Simulation summary

tetragonal ZrTiPd [P4/nmm], (001) facet, 10.5 Å thick film; PET-OMAD-S (machine-learned potential); surface formation energy 2.06 J m-2
monoclinic CuNiO2 [C2/m], (100) facet, 12.1 Å thick film; r2SCAN+rVV10 (remark: doubtful); surface formation energy 1.03 J m-2
RhCo4Al5 [P4/mmm], (101) surface, 11.2 Å film; PET-OMat-S (machine-learned potential); surface formation energy 2.54 J m-2
monoclinic In2Ga2As3Sb [Cm], (010) facet, 8.4 Å thick film; PBEsol; surface formation energy 0.45 J m-2
rhombohedral PtAuAg2 [R-3m], (11-20) facet, 5.6 Å thick film; EAM (force field); surface formation energy 1.44 J m-2
orthorhombic HfCrP [Pnma], (001) facet, 7.5 Å thick film; r2SCAN (remark: doubtful: it includes the strain energy of another functional's geometry); surface formation energy 2.15 J m-2
tetragonal CsRbBr2F2 [I4mm], (100) facet, 4.2 Å thick film; PET-MAD-S 1.6 (machine-learned potential); surface formation energy 0.24 J m-2
orthorhombic YCuO3 [Pnma], (100) facet, 6.2 Å thick film; HSE12 (remark: doubtful: it includes the strain energy of another functional's geometry); surface formation energy 1.03 J m-2
Sc2Ge [P4/nmm], (001) surface, 14.8 Å film; vdW-DF3-opt2 (remark: doubtful: it includes the strain energy of another functional's geometry); surface formation energy 1.10 J m-2
tetragonal Ru2NiAl2 [I4mm], (110) facet, 6.2 Å thick film; PBEsol; surface formation energy 2.21 J m-2
hexagonal ScRuIn [P-62m], (10-10) facet, 10.9 Å thick film; HSE06 (remark: doubtful: it includes the strain energy of another functional's geometry); surface formation energy 1.45 J m-2
monoclinic YIr3 [C2/m], (100) facet, 12.9 Å thick film; PET-OMAD-S (machine-learned potential); surface formation energy 2.05 J m-2
tetragonal RuPt2Ni2Al5 [P4mm], (110) facet, 6.4 Å thick film; PET-OMat-S (machine-learned potential); surface formation energy 1.38 J m-2
tetragonal SrScPt2Zn [I-4m2], (100) facet, 8.3 Å thick film; r2SCAN+SOC (remark: doubtful: it includes the strain energy of another functional's geometry); surface formation energy 1.13 J m-2
tetragonal BaCuAs [I4_1md], (100) facet, 11.0 Å thick film; optPBE-vdW (remark: doubtful: it includes the strain energy of another functional's geometry); surface formation energy 0.93 J m-2
tetragonal NbWMo [I4mm], (100) facet, 11.1 Å thick film; r2SCAN+SOC; surface formation energy 3.63 J m-2
monoclinic MgY2F8 [C2/m], (001) facet, 12.9 Å thick film; WC (remark: doubtful: it includes the strain energy of another functional's geometry); surface formation energy 0.68 J m-2
hexagonal MgTi2C [P6_3/mmc], (10-10) facet, 13.3 Å thick film; r2SCAN; surface formation energy 2.17 J m-2
PbMn2Cl6 [P-31m], (10-11) surface, 12.4 Å film; r2SCAN+rVV10 (remark: doubtful: it includes the strain energy of another functional's geometry); surface formation energy 0.31 J m-2
cubic PuRh3 [Pm-3m], (111) facet, 4.5 Å thick film; LDA (VWN) (remark: doubtful: it includes the strain energy of another functional's geometry); surface formation energy 2.28 J m-2
tetragonal Ba3Mg2 [P4/mmm], (101) facet, 8.4 Å thick film; LDA (remark: doubtful: it includes the strain energy of another functional's geometry); surface formation energy 0.73 J m-2
trigonal Mg2Pd3Sn [P-3m1], (10-10) facet, 3.9 Å thick film; r2SCAN; surface formation energy 1.22 J m-2
MoCoGe4 [Pmc21], (010) surface, 16.1 Å film; HISS (remark: doubtful: it includes the strain energy of another functional's geometry); surface formation energy 2.10 J m-2
tetragonal Pt4Au [I4/m], (101) facet, 10.0 Å thick film; r2SCAN; surface formation energy 1.91 J m-2